Calculations on the neutral V(Te) defect in ScYCTe (P6_3mc) (simulation box of 32 atoms) with AM05 yield a near-Fermi-level density of states (DOS, window half-width ≈ 0.4 eV) of 0.378 states/eV per atom.